Formula & Case & Theory & H-Nb bond distance at the defect site [Å] \\
\hline
monoclinic zirconium(IV) oxide & Nb-H pair (Nb_Zr–H_i), q = -1, point group C1 & HSE06 at r2SCAN's lattice & 1.771 \\